First-principles data

Ba$_{5}$OS$_{4}$ (space group I4); r2SCAN+rVV10 and r2SCAN (remark: signs depend on the cell's orientation); piezoelectric stress constant (e$_{14}$) -0.02 C/m2; piezoelectric stress constant (e$_{15}$) 0.02 C/m2; piezoelectric stress constant (e$_{31}$) -0.05 C/m2; piezoelectric stress constant (e$_{33}$) 0.50 C/m2
Ni2CoTeO6 (space group R3); r2SCAN+U; u$_{rms}$,∥c(O, 298 K) 0.075 Å; rms displacement of O perpendicular to c at 298 K 0.069 Å